Relaxed structures from a DFT study of Si3Ge (P-4m2) with Te on 1.04% of the Si sites (3.8×10²⁰ cm⁻³); ordered alloy, periodic array of neutral dopants, site beside 2 Si and 2 Ge, at the undoped r2SCAN lattice

They can include metastable forms, forms that only their symmetry keeps from distorting, and reference structures, such as a clean host or a free molecule. Many lattices were held, and may come from another functional.

A doped cell (32 Ge, 95 Si and 1 Te atoms), relaxed in r2SCAN on the undoped crystal's lattice:
128
Lattice="7.7711 7.7711 10.9852 7.7711 -7.7711 -10.9852 -7.7711 7.7711 -10.9852" pbc="T T T"
Si 1.943 -0.24 -17.726
Ge -0.045 3.893 -16.444
Si 3.888 -1.958 -15.06
Si 0.002 1.943 -15.056
Si 3.883 1.943 -15.056
Si 1.943 -1.941 -13.728
Si 1.943 1.943 -13.719
Si -1.946 5.826 -13.732
Si 1.943 5.826 -13.728
Si 5.813 -3.883 -12.403
Si 1.943 -0.002 -12.385
Si 5.825 0 -12.39
Si -1.939 3.886 -12.39
Si 1.943 3.888 -12.385
Si 5.825 3.886 -12.39
Ge 3.883 -3.881 -10.984
Ge 0 0.002 -10.984
Ge 3.886 0.002 -10.984
Ge 0 3.884 -10.984
Ge 3.886 3.884 -10.984
Ge -3.878 7.726 -11.019
Ge 0.003 7.766 -10.984
Ge 3.883 7.766 -10.984
Si 7.532 -5.828 -9.737
Si 3.881 -1.94 -9.581
Si 7.758 -1.928 -9.579
Si 0 1.943 -9.579
Si 3.886 1.943 -9.579
Si 7.77 1.943 -9.577
Si -3.872 5.813 -9.579
Si 0.004 5.825 -9.581
Si 3.881 5.825 -9.581
Si 7.758 5.813 -9.579
Si 1.943 -1.942 -8.239
Si 5.82 -1.934 -8.239
Si -1.942 1.943 -8.239
Si 1.943 1.943 -8.239
Si 5.827 1.943 -8.239
Si -1.934 5.82 -8.239
Si 1.943 5.827 -8.239
Si 5.82 5.82 -8.239
Si -1.884 9.714 -8.212
Si 5.769 9.714 -8.212
Si 5.813 -3.872 -6.899
Si 1.943 0 -6.899
Si 5.825 0.004 -6.896
Si 9.714 0.021 -6.888
Si -1.94 3.881 -6.896
Si 1.943 3.886 -6.899
Si 5.825 3.881 -6.896
Si 9.714 3.864 -6.888
Si -1.928 7.758 -6.899
Si 1.943 7.77 -6.901
Si 5.813 7.758 -6.899
Si 9.714 -3.646 -6.741
Ge 0.002 0 -5.494
Ge 3.884 0 -5.494
Ge 7.766 0.003 -5.494
Ge -3.881 3.883 -5.494
Ge 0.002 3.886 -5.494
Ge 3.884 3.886 -5.494
Ge 7.766 3.883 -5.494
Ge -3.84 7.763 -5.459
Ge 0.01 7.77 -5.487
Ge 3.876 7.77 -5.487
Ge 7.726 7.763 -5.459
Ge -3.84 11.664 -5.459
Ge 0.01 11.658 -5.487
Ge 3.876 11.658 -5.487
Si 3.886 -1.939 -4.087
Si 7.768 -1.927 -4.075
Si 11.66 -1.927 -4.075
Si -0.002 1.943 -4.093
Si 3.888 1.943 -4.093
Si 7.771 1.943 -4.086
Si 11.656 1.943 -4.086
Si 0 5.825 -4.087
Si 3.886 5.825 -4.087
Si 7.768 5.813 -4.075
Si 0.001 9.714 -4.087
Si 3.885 9.714 -4.087
Si -1.941 1.943 -2.75
Si 1.943 1.943 -2.759
Si 5.826 1.943 -2.75
Si 1.943 5.834 -2.75
Si 1.943 13.593 -2.75
Si 9.714 1.943 -2.746
Si -1.94 5.831 -2.746
Si 5.826 5.831 -2.746
Si -1.937 9.714 -2.742
Si 1.943 9.714 -2.746
Si 5.822 9.714 -2.742
Si -1.94 13.597 -2.746
Si 1.943 0.002 -1.422
Si 5.844 -0.003 -1.418
Si 9.714 0 -1.406
Si 13.584 -0.003 -1.418
Si 1.943 3.883 -1.422
Si 5.844 3.889 -1.418
Si 9.714 3.885 -1.406
Si 1.943 7.772 -1.405
Si 5.832 7.771 -1.405
Si 1.943 11.656 -1.405
Ge -0.008 3.931 -0.034
Ge 3.893 3.931 -0.034
Ge 7.774 3.89 0.001
Ge -0.001 7.781 -0.006
Ge 3.887 7.781 -0.006
Ge -0.001 11.647 -0.006
Ge 3.887 11.647 -0.006
Ge -0.008 15.497 -0.034
Si 4.125 1.943 1.248
Si 7.792 1.943 1.396
Si 11.636 1.943 1.396
Si 3.899 5.843 1.406
Si 7.775 5.831 1.404
Si 3.887 9.714 1.409
Te 1.943 1.943 2.746
Si 9.714 1.943 2.748
Si 5.837 5.837 2.746
Si 1.943 5.887 2.719
Si 1.943 9.714 2.744
Si 1.943 13.54 2.719
Si 5.843 3.899 4.086
Si 9.714 3.887 4.084
Si 5.831 7.775 4.089
Ge 3.89 7.774 5.492
Si 7.771 5.832 6.898

A doped cell (32 Ge, 95 Si and 1 Te atoms), relaxed in r2SCAN on the undoped crystal's lattice:
128
Lattice="7.7711 7.7711 10.9852 7.7711 -7.7711 -10.9852 -7.7711 7.7711 -10.9852" pbc="T T T"
Si 1.953 -0.036 -17.848
Ge 0 0.001 -16.462
Ge 0 3.884 -16.462
Si 3.882 -1.946 -15.072
Si 0 1.943 -15.062
Si 3.883 1.943 -15.068
Si 1.943 -1.941 -13.73
Si -1.944 1.943 -13.727
Si 1.944 1.943 -13.727
Si -1.943 5.827 -13.73
Si 1.943 5.827 -13.73
Si 5.777 -3.878 -12.432
Si 1.94 0 -12.389
Si 5.824 0.002 -12.389
Si -1.94 3.886 -12.389
Si 1.94 3.886 -12.389
Si 5.824 3.884 -12.389
Ge 0 0.001 -10.983
Ge 3.883 0.004 -10.987
Ge -3.883 3.882 -10.987
Ge 0 3.885 -10.983
Ge 3.883 3.882 -10.987
Ge -3.872 7.759 -10.983
Ge 0 7.77 -10.981
Ge 3.872 7.759 -10.983
Te 7.771 -5.828 -9.576
Si 3.878 -1.934 -9.58
Si 7.771 -1.891 -9.55
Si 0 1.943 -9.579
Si 3.886 1.943 -9.58
Si 7.771 1.943 -9.575
Si -3.878 5.82 -9.58
Si 0 5.827 -9.58
Si 3.878 5.82 -9.58
Si 7.771 5.777 -9.55
Si 1.94 -1.941 -8.238
Si 5.815 -1.935 -8.238
Si -1.944 1.943 -8.239
Si 1.944 1.943 -8.239
Si 5.827 1.943 -8.24
Si -5.815 5.82 -8.238
Si -1.94 5.827 -8.238
Si 1.94 5.827 -8.238
Si 5.815 5.82 -8.238
Si -1.924 9.714 -8.231
Si 1.924 9.714 -8.231
Si -5.601 9.714 -8.08
Si 5.601 9.714 -8.08
Si 5.818 -3.849 -6.863
Si 9.724 -3.849 -6.863
Si 1.943 0.001 -6.899
Si 5.828 0.006 -6.894
Si 9.714 0.006 -6.894
Si -1.943 3.885 -6.899
Si 1.943 3.885 -6.899
Si 5.828 3.88 -6.894
Si 9.714 3.88 -6.894
Si 5.818 7.735 -6.863
Si -1.941 7.768 -6.898
Si 1.941 7.768 -6.898
Ge 3.884 -0.001 -5.494
Ge 7.771 0 -5.493
Ge -3.884 3.887 -5.494
Ge 0 3.888 -5.499
Ge 3.884 3.887 -5.494
Ge 7.771 3.886 -5.493
Ge -3.87 7.768 -5.479
Ge 0 7.771 -5.492
Ge 3.87 7.768 -5.479
Ge -3.87 11.66 -5.479
Ge 3.87 11.66 -5.479
Si 3.889 -1.94 -4.087
Si 7.771 -1.936 -4.082
Si 11.653 -1.94 -4.087
Si 0 1.943 -4.101
Si 3.894 1.943 -4.095
Si 7.771 1.943 -4.09
Si 11.648 1.943 -4.095
Si 0 5.825 -4.092
Si 3.889 5.825 -4.087
Si 7.771 5.822 -4.082
Si 0 9.714 -4.088
Si 3.888 9.714 -4.083
Si -1.943 1.943 -2.768
Si 1.943 1.943 -2.768
Si -1.947 5.843 -2.76
Si 1.947 5.843 -2.76
Si -1.947 13.585 -2.76
Si 1.947 13.585 -2.76
Si 5.83 1.943 -2.747
Si 9.712 1.943 -2.747
Si 5.828 5.83 -2.745
Si -1.942 9.714 -2.747
Si 1.942 9.714 -2.747
Si 1.994 -0.007 -1.447
Si 5.837 0 -1.409
Si 9.705 0 -1.409
Si 13.548 -0.007 -1.447
Si 1.994 3.893 -1.447
Si 5.837 3.886 -1.409
Si 9.705 3.886 -1.409
Si 1.947 7.773 -1.404
Si 5.831 7.771 -1.404
Si 1.947 11.655 -1.404
Ge 0 4.139 -0.182
Ge 0 15.289 -0.182
Ge 3.899 3.898 0.002
Ge 7.771 3.887 0.004
Ge 11.643 3.898 0.002
Ge 0 7.789 -0.007
Ge 3.888 7.775 -0.002
Ge 0 11.639 -0.007
Si 3.938 1.943 1.384
Si 7.771 1.943 1.403
Si 11.604 1.943 1.384
Si 3.893 5.837 1.405
Si 7.771 5.829 1.405
Si 3.886 9.714 1.405
Si 1.956 5.836 2.748
Si 5.831 5.83 2.747
Si 1.944 9.714 2.746
Si 5.83 3.889 4.087
Si 9.712 3.889 4.087
Si 5.828 7.772 4.086
Ge 7.771 3.886 5.494
Ge 3.887 7.77 5.491
Ge 7.771 7.769 5.486
Si 7.771 5.831 6.893
